Calculated properties

Crystal; Symmetry; System; Theory; Result
Ra2InTaO6; Fm-3m; -; DFT (r2SCAN); magnetic moment 0.00 μB per atom
SiAs2Se4; P4_2/m, tetragonal; -; r2SCAN+rVV10; magnetic moment 0.00 μB per atom
LaMgAlSiN4; I-4, tetragonal; -; DFT (r2SCAN); "calculated minimum vertical gap between the valence and conduction bands 3.05 eV; calculated E_gap with SO coupling 2.96 eV"
BeWN2; P6_3mc, hexagonal; -; DFT (r2SCAN); heat of formation -0.91 eV/atom
inverse spinel cobalt ferrite; P4_122, tetragonal; elements: metals; r2SCAN+U; lowest antisite pair formation energy 0.12 eV
ThOs2P2; C2/c; (100) surface; DFT (r2SCAN); WF 3.28 eV
NiCu3Al8; Pm-3m, cubic; -; DFT (r2SCAN); "volumetric mass density 4.15 g/cm^3; ΔE vs. competing phases 15 meV atom⁻¹; cohesive energy per atom 4.04 eV/atom; DOS at the Fermi level 0.30 per eV per atom"
Li6Zn3N4; P-3m1, trigonal; -; DFT (r2SCAN); heat of formation -0.41 eV/atom
Zn2InCl5; Fd-3m, cubic; -; hybrid DFT (HSE06); "calculated minimum vertical gap between the valence and conduction bands 4.12 eV; calculated E_gap with SO coupling 4.09 eV"
BaSc2Te4; Pnma, orthorhombic; -; DFT (r2SCAN); V/N 32.4 Å3/atom
TaW2Ge; P4/nmm; -; DFT (r2SCAN); "modulus of elasticity in shear 121 GPa; tensile modulus 308 GPa"
KTaNbMoSi6N12; P-6, hexagonal; -; DFT (r2SCAN); V/N 12.2 Å3/atom